Task: estimate the r²SCAN result for Li2BaTa2O7 [I4/mmm] (-0.75% uniaxial strain along [110]).
Answer: mean transverse strain 0.315 %

Q: What does PBE give for InGaNAs [R3m] (+2% uniaxial strain along [0001])?
A: The mean transverse strain is -0.425 %.